First-principles data

Compound & Space group & Case & Theory & Electronic density of states near the Fermi level (within about 0.2 eV) [states/eV per atom] \\
\hline
TiWMoAl & F-43m, #216 & (110) face, film thickness 6.6 Å & r2SCAN meta-GGA & 0.749 \\
Hf3AuGa3 & C2/m & (001) surface, 12.5 Å film & r2SCAN meta-GGA & 0.716 \\
HfNiGe2 & Pmn21 & (100) surface, 3.9 Å film & r2SCAN meta-GGA & 0.344 \\
Sc5SiSe4 & I4/m, #87 & (100) face, film thickness 12.8 Å & optB88-vdW & 0.603 \\